First-principles data

crystal  case  theory  remark  result
amorphous InGaZnO4 (cooled at 270 K/ps)  In atom (bonded to 5 O at 2.05 to 2.24 Å), defect-free, quenched sample 1  LAK on r²SCAN geometries  such values missed their lab check, which had only other elements; a learned potential made the glass  ¹¹⁵In NQCC (C_Q) 351 MHz
amorphous mixed oxide of indium, gallium and zinc in the atomic proportions 3:1:1  In atom (bonded to 5 O; to 6 O without the defect; 2.63 Å from the defect) at an O vacancy (charge 0; the missing O was bonded to 3 In; nearest metals In at 1.7 Å, In at 2.0 Å, In at 2.6 Å, Zn at 3.3 Å and In at 3.6 Å)  r²SCAN  such values missed their lab check, which had only other elements; a learned potential made the glass  ¹¹⁵In NQCC (C_Q) 309 MHz; EFG asymmetry parameter η 0.54
amorphous In-Ga-Zn oxide (In:Ga:Zn = 2:1:1)  In atom (bonded to 6 O; 2.63 Å from the defect) at interstitial H (charge -1; as H on metal; nearest metals In at 1.8 Å, Ga at 2.4 Å, In at 2.6 Å, In at 3.2 Å and Zn at 3.4 Å)  r²SCAN  such values missed their lab check, which had only other elements; a learned potential made the glass; usually not the lowest form at this charge; includes a lasting rearrangement of the glass; the sign means little, as η is near 1  ¹¹⁵In NQCC (C_Q) 229 MHz; EFG asymmetry parameter η 0.96
amorphous-phase In2O3  In atom (bonded to 5 O; 3.75 Å from the defect) at interstitial H (charge -1; as a hydroxyl; nearest metals In at 2.7 Å, In at 2.9 Å, In at 2.9 Å, In at 3.0 Å and In at 3.2 Å)  r²SCAN  such values missed their lab check, which had only other elements; a learned potential made the glass; the structure isn't a minimum in HSE06; it may ionize in a larger cell; metals trap two of the electrons, and in HSE06 such forms are almost never as stable as charge +1; includes a lasting rearrangement of the glass  ¹¹⁵In NQCC (C_Q) -164 MHz; EFG asymmetry parameter η 0.36